Task: estimate the DFT-r2SCAN result for a Ga atom (bonded to 4 O; 3.97 Å from the defect) at an O vacancy holding one H (charge +1; as H on metal; the missing O was bonded to 1 In and 2 Ga; nearest metals Ga at 1.9 Å, In at 2.1 Å, Ga at 2.4 Å, Zn at 2.8 Å and In at 3.6 Å) in amorphous InGaZnO_x (In/Ga/Zn molar ratio 1/2/1) (remark: not checked against measurements; a learned potential made the glass; without the cell's charged background, about 0.2 eV higher per unit of positive charge; with the core hole its sign may differ).
Answer: Ga 1s binding energy shift in the initial-state approximation, relative to the Ga mean in the pristine film -0.08 eV and Ga 1s binding energy shift in the initial-state approximation, relative to the same atom without the defect 0.08 eV

Task: estimate the detailed balance with unit sticking on rev-vdW-DF2 result for the SiI₂ adsorbate on a Mo/Si-terminated (110) slab of tetragonal MoSi₂ (remark: this method missed its lab check on binding energies; some starts fell apart, so it may be short-lived).
Answer: log10 of the desorption rate constant in s⁻¹ at 200 °C -18.0, log10 of the desorption rate constant in s⁻¹ at 300 °C -11.9 and log10 of the desorption rate constant in s⁻¹ at 400 °C -7.7

Task: estimate the r2SCAN+rVV10 result for the reaction Si-Si + NH3 → Si-NH2 + H-Si of one molecule with one Si-Si bond in Si-rich a-SiN:H with 13 at.% H (Si₅₂N₅₆H₁₆ model) (breaking one 2.6 Å bond picked to give a low-energy transition state, where the target Si bonds to 2 N and 2 Si and the outgoing Si to 1 N and 3 Si, making angles of 109°, 112° and 126° with the bond being broken) (remark: this method missed its lab check on reaction energies; the glass is a bond-switching model).
Answer: ΔrE relative to the infinitely separated molecule and glass, negative if exoergic -0.61 eV

Q: What does DFT-HSE06 give for Ge on Si's site next to S on Si's site in diamond cubic Si [Fd-3m] (charge +1, spin 1/2, about C3v symmetry, nucleus: Si with 4 Si at 2.35 to 2.36 Å, 7.97 Å from the atom with the most spin, mean of 3 alike) (remark: the isotropic part lacks core polarization)?
A: The Si-29 contact hyperfine constant is -11.2 MHz and the axial spin-dipolar term b of the ²⁹Si A-tensor (A∥ = a_iso + 2b) is -0.49 MHz.

Task: estimate the binary-encounter-Bethe (BEB) theory on G0W0 levels//ωB97X-D3(BJ) result for gaseous MoEtCl3 (name: trichloro(ethyl)molybdenum) (remark: not checked against measurements).
Answer: kiz (Maxwellian, Te = 2 eV) 5.2e-16 m³/s, kiz (Maxwellian, Te = 3 eV) 4.4e-15 m³/s, kiz (Maxwellian, Te = 5 eV) 3e-14 m³/s and kiz (Maxwellian, Te = 10 eV) 1.5e-13 m³/s

Q: What does r2SCAN+rVV10 give for the reaction Ga(C2H5)2* → GaC2H5* + H* + C2H4(g) (β-hydride elimination; the group's β H atom goes to a surface As atom that is two bonds from its site) at a threefold atom at the trench's edge and the dimer atom that it bears (Ga-H and As-Ga(C2H5)2) on otherwise clean GaAs(001)-β2(2×4) (2.55 nm² cell)?
A: The ZPE correction to the activation barrier, measured from the start of the path is -0.17 eV.

Task: estimate the harmonic transition-state theory on rev-vdW-DF2 result for the step HCOOH* → CHOH* + O* on p-cymene-precovered Ru(0001) (0.6 p-cymene/nm²) (1.59 nm² cell, cymene: p-cymene) (remark: this method missed its lab check on clean surfaces' barriers; an adsorbed state may be short-lived).
Answer: log10 of the reverse rate coefficient in s⁻¹ per surface site at 300 °C, for unit coverages of the reacting species 3.4

Q: What does harmonic transition-state theory on r2SCAN+rVV10//rev-vdW-DF2 give for the reaction MoCp2Cl2* → MoCpCl2* + (Cp)* on Mo(110) precovered with 1.7 (Cp) per nm² (1.75 nm² surface supercell) (remark: the same calculation in rev-vdW-DF2 missed its lab check on clean surfaces' barriers; an adsorbed state may be short-lived; the path may rise further; only an estimate, as no saddle converged; may be too fast, as any rise to the separated fragments isn't counted)?
A: The lg(k_fwd/s⁻¹) at 200 °C is 5.4, the lg(k_fwd/s⁻¹) at 300 °C is 6.6 and the lg(k_fwd/s⁻¹) at 400 °C is 7.4.